{"compound": "H5IrY", "space_group": "Immm", "method": "DFT (r2SCAN)", "plasma energy [eV]": 3.99, "RMS Fermi velocity [×10⁵ m/s]": 9.58, "resistivity–mean free path product (ρλ) [×10⁻¹⁶ Ω m²]": 30.1, "lowest free-carrier plasma energy [eV]": 0.77, "plasma frequency along the direction where it is highest [eV]": 6.80, "ρ × λ (best axis) [×10⁻¹⁶ Ω m²]": 10.3}
{"compound": "Ba5Au4Zn", "space_group": "P4/mmm", "method": "DFT (r2SCAN)", "plasma energy [eV]": 4.04, "RMS Fermi velocity [×10⁵ m/s]": 4.90, "resistivity–mean free path product (ρλ) [×10⁻¹⁶ Ω m²]": 16.1, "lowest free-carrier plasma energy [eV]": 4.02, "plasma frequency along the direction where it is highest [eV]": 4.09, "ρ × λ (best axis) [×10⁻¹⁶ Ω m²]": 15.1}
{"compound": "Rh5Sc4Y", "space_group": "P4/mmm", "method": "DFT (r2SCAN)", "plasma energy [eV]": 4.35, "RMS Fermi velocity [×10⁵ m/s]": 6.06, "resistivity–mean free path product (ρλ) [×10⁻¹⁶ Ω m²]": 17.0, "lowest free-carrier plasma energy [eV]": 4.19, "plasma frequency along the direction where it is highest [eV]": 4.65, "ρ × λ (best axis) [×10⁻¹⁶ Ω m²]": 14.0}
{"compound": "InMg3", "space_group": "P6_3/mmc", "method": "DFT (r2SCAN)", "plasma energy [eV]": 6.80, "RMS Fermi velocity [×10⁵ m/s]": 9.55, "resistivity–mean free path product (ρλ) [×10⁻¹⁶ Ω m²]": 10.9, "lowest free-carrier plasma energy [eV]": 6.79, "plasma frequency along the direction where it is highest [eV]": 6.82, "ρ × λ (best axis) [×10⁻¹⁶ Ω m²]": 10.8}